First-principles data

double perovskite In2MnNiO6 (010) surface, 10.6 Å film
functional: DFT (PBEsol)
VBM depth below vacuum: 5.53 eV

LaRhGe (001) surface (C2/m, no. 12), 5.2 Å film
functional: r2SCAN meta-GGA
E_vac − E_F: 2.37 eV

Rh3Sn4 (R-3m, no. 166), Ag-for-Rh substitution (Ag_Rh) (next to 2 Rh and 6 Sn), 1 in 12
functional: r2SCAN meta-GGA
DOS within ~0.4 eV of E_F: 0.392 states/eV per atom

Zr6GeSb2 (P31m, no. 157), neutral vacancy on the Sb sublattice (V_Sb), 27-atom cell
functional: r2SCAN meta-GGA
DOS within ~0.4 eV of E_F: 0.600 states/eV per atom

Cd4MnS5 (I-4, no. 82), Se-for-S substitution (Se_S) (next to 3 Cd and 1 Mn), 1 in 15
functional: CAM-B3LYP
computed largest eigenvalue gap in the neighborhood of the Fermi level: 4.548 eV
computed electronic gap between occupied and empty levels: 4.548 eV
total spin moment per cell: 15 Bohr magnetons
highest spin magnetic moment among all atomic sites: 4.452 Bohr magnetons

Pd7SnP2 (Fmmm, no. 69), Au-for-Pd substitution (Au_Pd) (12-fold site), 1 in 21
functional: r²SCAN+rVV10+SOC
remark: doubtful: it includes the strain energy of another functional's geometry
energy of substitution: 0.88 eV

Sr2HfPbO6 (P21/c), (010) surface, 11.8 Å film
functional: DFT (PBEsol)
electron affinity: 4.36 eV

Y2InSn2 (P4/mbm), (100) surface, 3.9 Å film
functional: r²SCAN+D3(BJ)-ATM
surface energy: 1.05 J/m²

HgGaSbTe (11-20) surface (R3m, no. 160), 4.4 Å film
functional: N12-SX
electron affinity: 3.43 eV

Si2C (110) surface (I4_1/amd, no. 141), 4.6 Å film
functional: BLYP
VBM depth below vacuum: 4.89 eV

BaTaRuAs2 (I-4m2, no. 119), Sn-for-As substitution (Sn_As), 1 in 10
functional: HSE06 hybrid DFT
DOS within ~0.4 eV of E_F: 0.345 states/eV per atom

Cs2MgFeH6 (P-3m1, no. 164)
functional: DFT-LDA
elastic stiffness c44: 7.74 GPa
highest phonon frequency at q = 0 for the cell used in the calculation: 1681 cm⁻¹
Poisson's ratio (Hill): 0.269
polycrystalline longitudinal sound velocity: 3.341 km/s
shear sound speed (polycrystalline): 1.879 km/s
Debye temperature from elastic constants: 252.3 K

TaIrRhZn (I-4m2, no. 119)
functional: DFT (PBEsol)
DOS within ~0.4 eV of E_F: 0.301 states/eV per atom

GeCr2VSe2S4 (P1)
functional: DFT (PBEsol)
total magnetic moment per atom: 0.72 μ_B/atom

MgBe2Se3 (Cc, no. 9)
functional: r2SCAN meta-GGA
E_form: -1.07 eV atom⁻¹

ScHf2ZrN4 (P2/m, no. 10)
functional: r2SCAN meta-GGA
DOS within ~0.4 eV of E_F: 0.281 states/eV per atom